Calculated properties

r2SCAN on HSE06 geometries predicts that Zn on the Al site in α-Al2O3 (R-3c) (charge +1, spin 1, about C3 symmetry, nucleus: Al with 6 O at 1.84 to 1.99 Å, 1.99 Å from the atom with the most spin) has a ²⁷Al quadrupolar coupling constant of 3.81 MHz and a net unpaired spin inside the atomic Voronoi polyhedron of -0.006 electrons. rev-vdW-DF2 gives CH2CCH* + O* -> CHCCH* + OH* on Mo (321) (remark: not checked against measurements) an energy change of the surface reaction, each species adsorbed on its own of 0.38 eV. r2SCAN molecular dynamics gives the Ge primary knock-on atom (PKA) in ordered Si0.5Ge0.5 (F-43m) (PKA bonded to 4 Si, 144-atom supercell, T = 0 K, recoil about 3° off [100] and 52° from the direction to a bonded neighbor, impact parameter 1.8 Å with the Si atom 4.2 Å ahead) (remark: not checked against measurements) a displacement threshold Td for residual damage of any type of 16.4 eV and a threshold displacement energy for Frenkel pair formation (not necessarily involving the struck atom) of 16.4 eV. RPBE//rev-vdW-DF2 gives the reaction Ta(N(CH3)2)2(NH3)* → Ta(N(CH3)2)2(NH2)* + H* on N-terminated ε-TaN(10-11) a forward barrier Ea,fwd, referenced to the adsorbed reactant of 0.72 eV. r2SCAN ΔSCF predicts that an In atom (neighbours O at 2.12, 2.13, 2.16, 2.22 and 2.54 Å; H at 2.03 Å; nearest metal Zn at 3.00 Å; 2.03 Å from the defect) at an O vacancy holding one H (charge +1; as H on metal; the missing O was bonded to 3 In; nearest metals In at 2.0 Å, In at 2.2 Å, In at 2.3 Å, Ga at 3.2 Å and Zn at 3.6 Å) in low-density non-crystalline InGaZnO4 (mass density 4.75 g/cm³) (remark: not checked against measurements; a learned potential made the glass; without the cell's charged background, about 0.2 eV higher per unit of positive charge) has an In 3d core-level shift (CLS) from the mean In binding energy in the pristine film of 0.46 eV. ωB97M-V//PBE0-D3(BJ) gives the gas-phase reaction TaF4(NMe2) → TaF3(NMe2) + F a BDE_298 of 585.5 kJ mol⁻¹, a reaction Gibbs free energy at 298 K and 1 bar of 543 kJ mol⁻¹, a reaction Gibbs free energy at 500 K and 1 bar of 513 kJ mol⁻¹ and a reaction Gibbs free energy at 700 K and 1 bar of 483 kJ mol⁻¹. PBEsol ΔSCF on r2SCAN+rVV10 geometries gives a Ru atom (bonded to 10 C) of intact adsorbed RuCp2 on bare RuAl(110) (coverage 1.00 per nm²) (remark: not checked against measurements; at best metastable, as a reacted form is lower; a charge-transfer final state, so the main line may lie higher; less sure for a transition metal in a compound) a core-level Ru 3d5/2 binding-energy shift (relative to Ru bonded to 10 C in gaseous RuCp2, after adding the adsorbate-free surface's work function) of -0.58 eV. r2SCAN+rVV10 predicts that the reaction O-H* + Ru(chd)(CO)3 → O-Ru(CO)3(chd·H)* (Ru(chd)(CO)3 = tricarbonyl(1,3-cyclohexadiene)ruthenium) at a full inhibitor layer of (dimethylamino)trimethylsilane (bound by SiMe3(NMe2) + H* → SiC3H9* + C2H7N; 0.7 per nm²) on methylated amorphous SiO2 (a model of SiOCH), with 2.8 Si-CH3 and 1.4 OH per nm² (1.45 nm² cell) (remark: not checked against measurements; from a constrained structure, not a true saddle; one patch of a glass that a learned potential made; the slab may have a lower form) has a ΔETS (vs. separated reactants) of 3.38 eV, an ETS − EIS, with the adsorbed state as initial state (IS) of 4.02 eV and a ΔETS = ETS(with inhibitor) − ETS(without inhibitor), best site on each surface of 2.77 eV. PBE0-D3(BJ)//ωB97X-D3(BJ) predicts that the gas-phase ion-pair formation e⁻ + MoCl(PMe3)2 → Mo(PMe3)2⁺ + Cl⁻ + e⁻ (remark: not checked against measurements) has a reaction threshold energy from thermochemistry at 0 K of 5.30 eV. RPBE//rev-vdW-DF2 gives O2 adsorbed on the Ru(0001) surface with 1.9 preadsorbed EtCp ligands per nm² (periodic surface cell of 1.59 square nanometres) (remark: the same calculation in rev-vdW-DF2 missed its lab check on clean surfaces; an adsorbed state may be short-lived) a ΔE_ads (negative for stable adsorption) of -1.56 eV. RPBE//r2SCAN+rVV10 gives the removal of one surface atom as AlCl3(g) on initially bare AlN(10-10) with 3.2 N per nm² removed and 3 Cl put in place of each (in-plane supercell area: 0.93 nm2) (remark: not checked against measurements; an upper bound) an energy of removal at the most favourable site found, using surface ligands where any are needed of 1.14 eV. rev-vdW-DF2//r2SCAN+rVV10 predicts that the reaction Ru(cymene)(chd) → Ru(cymene)* + chd (Ru(cymene)(chd) = (1,3-cyclohexadiene)(p-cymene)ruthenium) on amorphous TiO2 with 4.1 OH per nm² (1.46 nm² cell) (remark: not checked against measurements; one patch of a glass that a learned potential made) has a ΔE_rxn (separated reactants → adsorbed products) of 0.34 eV, a reaction energy between isolated reactants and isolated products of 1.07 eV and a desorption energy of the gaseous by-product of 0.72 eV.